Simulation summary

Compound & Symmetry & System & Theory & Remark & Result \\
\hline
CsCl-type RhAl(110) / 4 atomic planes of bcc Ta(110) / CsCl-type RhAl(110) junction & - & layers named in order from the bottom, domain matching 4:6:4 in surface cells, strain within 2.7%, close-packed rows offset in azimuth by 16° then 16° relative to the preceding layer & r2SCAN & this method missed its lab check; an idealized interface & work of adhesion (between the Ta and the upper RhAl) 4.08 J/m² \\
c-elemental silicon & - & nearest-neighbor N$_{\mathrm{Si}}$–O$_{\mathrm{i}}$ pair, ground-state structure at each charge state q & r2SCAN & - & lowest principal value of the elastic dipole (positive if it expands the crystal) (charge +1, Fermi level at the valence band top) -14.0 eV; middle principal value of the elastic dipole (positive if it expands the crystal) (charge +1, Fermi level at the valence band top) -12.5 eV; highest principal value of the elastic dipole (positive if it expands the crystal) (charge +1, Fermi level at the valence band top) -0.4 eV \\
beta-gallium sesquioxide & - & C$_{\mathrm{O}}$ center, O site with Ga coordination number 3 and average bond distance 1.91 Å, supercell moment 1 μB for charge +3, 0 μB for charge +2, metastable atomic arrangement for charge +3 & DD-r2SCAN & it has rearranged away from the named sites; one charge is never the lowest (negative U); such barriers missed their lab check, and real ones can be far lower & Marcus capture barrier (electron capture at charge +3) 0.44 eV \\
the gas-phase ion-pair formation e⁻ + SnH2(NH3) → SnH(NH3)⁺ + H⁻ + e⁻ & - & - & PBE0-D3(BJ)//ωB97X-D3(BJ) & not checked against measurements & thermochemical threshold energy at 0 K 8.21 eV \\
the aqueous cleavage of the Si-O bond of Si(OSiH3)2(SiH3)-OSiH3 (a cluster model of silicon's native oxide) by F⁻ & - & 3 further explicit waters, etchant at 1 mol/L, associative path & ωB97M-V/SMD//B3LYP-D4 & this method missed its lab check & Gibbs energy barrier at 25 °C (largest rise from the reactants or any minimum reached first) 68.5 kJ/mol; log10 of the Eyring rate per bond in s⁻¹ (25 °C, 1 mol/L of etchant) 0.8; log10 of the second-order Eyring rate constant per bond in L mol⁻¹ s⁻¹ (25 °C, dilute limit) 0.8 \\
Mo(110) with half a monolayer of O adsorbed at three-fold hollows in a (2×1) pattern & - & surface Mo atom (bonded to O and 10 Mo, and to F of the adsorbate; 1.1 Å below the adsorbate-free surface's top heavy atom; one of 4 alike) beside the adsorbed product of the step WF6 → WF5* + F*, surface concentration Γ = 0.89 nm⁻² & RPBE ΔSCF on r2SCAN+rVV10 geometries & its lab check passed, but had no case like this; the product may have lower forms & core-level Mo 3d5/2 binding energy (from the Fermi level, calibrated to one measured line) 228.06 eV; core-level Mo 3d5/2 binding-energy shift (relative to the substrate's own line) 0.16 eV \\
wurtzite AlN & P63mc & interstitial Fe, charge +1, 3 unpaired electrons & r2SCAN + T-matrix & not checked against measurements; the defect's scattering is probably a little low; a weak resonance can come from the cell's size; leaves out scattering by the defect's spin or reorientation & resonant phonon-scattering frequency 4.9 THz \\
CCHC(CC)CHCHCC adsorbed on Ru(0001) & - & - & rev-vdW-DF2 & - & net Bader charge on the adsorbate -1.93 e; work function change on adsorption (one adsorbate per 1.02 nm²) -0.61 eV; highest harmonic wavenumber of the adsorbate 3059 cm-1 \\